Computed values

SnCaKRbO4 (#10), ε_biax = -3% in the (001) plane by PET-OMat-S (machine-learned potential) → total energy per atom referenced to zero strain 17.49 meV per atom, average in-plane stress (σxx + σyy)/2 (tensile > 0) -6.160 GPa
open-framework elemental silicon (Si24) (#63), [010] axis strained uniaxially by -1.6% by BEEF-vdW → total energy per atom referenced to zero strain 3.188 meV per atom, uniaxial normal stress (compression negative) -2.884 GPa
beta-cristobalite silicon dioxide (#122), [110] axis strained uniaxially by -2% by r²SCAN+rVV10 → total energy per atom referenced to zero strain 1.418 meV per atom, uniaxial normal stress (compression negative) -0.970 GPa
NaCl-type magnesium selenide, [111] axis strained uniaxially by -4.5% by DFT-PBEsol → total energy per atom referenced to zero strain 13.84 meV per atom, uniaxial normal stress (compression negative) -4.759 GPa
AlScN2 (#160), [0001] axis strained uniaxially by +1% by PET-MAD-S 1.6 (machine-learned potential) → total energy per atom referenced to zero strain 1.083 meV per atom, uniaxial normal stress (compression negative) 2.949 GPa
Sb2Se2Te (R-3m), -1% uniaxial strain along [11-20] by r²SCAN+D3(BJ) → total energy per atom referenced to zero strain 0.583 meV per atom, uniaxial normal stress (compression negative) -0.648 GPa
β-lead(IV) oxide, under uniaxial strain of +1.5% in the [100] direction, other dimensions fixed by MACE-MPA-0 (machine-learned potential) → total energy per atom referenced to zero strain 1.195 meV per atom, uniaxial normal stress (compression negative) 1.692 GPa
GaAlPSb (Pmm2), +1% biaxial strain in the (010) plane by PET-MAD-S 1.6 (machine-learned potential) → total energy per atom referenced to zero strain 1.830 meV per atom, average in-plane stress (σxx + σyy)/2 (tensile > 0) 1.213 GPa
monoclinic gallia, ε_biax = -1.2% in the (100) plane by DFT-PBEsol → total energy per atom referenced to zero strain 2.286 meV per atom, average in-plane stress (σxx + σyy)/2 (tensile > 0) -2.875 GPa
Bi2Ba2O2S3 (#12), ε_biax = -0.75% in the (100) plane by DFT-PBEsol → total energy per atom referenced to zero strain 0.643 meV per atom, average in-plane stress (σxx + σyy)/2 (tensile > 0) -0.576 GPa
In2SeS (#8), [010] axis strained uniaxially by -1% by r²SCAN+D3(BJ) → total energy per atom referenced to zero strain 0.453 meV per atom, uniaxial normal stress (compression negative) -0.573 GPa
Sn2CdZnP3As (#1), ε_biax = -1% in the (001) plane by MACE-MPA-0 (machine-learned potential) → total energy per atom referenced to zero strain 1.089 meV per atom, average in-plane stress (σxx + σyy)/2 (tensile > 0) -0.687 GPa
chalcopyrite CuAlS2 (I-42d), -1.5% biaxial strain in the (110) plane by DFT-r2SCAN → total energy per atom referenced to zero strain 4.254 meV per atom, average in-plane stress (σxx + σyy)/2 (tensile > 0) -2.487 GPa
Zr2NbCo2 (Immm), +2.4% biaxial strain in the (001) plane by MACE-MPA-0 (machine-learned potential) → total energy per atom referenced to zero strain 14.30 meV per atom, average in-plane stress (σxx + σyy)/2 (tensile > 0) 5.329 GPa
thortveitite-type scandium digermanate, ε_biax = +1.5% in the (100) plane by rigid-ion Morse (force field) → total energy per atom referenced to zero strain 4.557 meV per atom, average in-plane stress (σxx + σyy)/2 (tensile > 0) 3.825 GPa
cubic perovskite HgCsF3 (#221), ε_biax = -1.2% in the (111) plane by PBEsol+D3(BJ) → total energy per atom referenced to zero strain 0.939 meV per atom, average in-plane stress (σxx + σyy)/2 (tensile > 0) -0.557 GPa